First-principles data

According to r2SCAN with semicore states, an O atom (bonded to 2 In and 1 Ga at 1.85 to 2.25 Å) in InGaZnO₄ in the amorphous phase (pristine structure from quench run 5) (remark: such values missed their lab check; a learned potential made the glass) has a C_Q (e²qQ/h) of ¹⁷O of -4.08 MHz.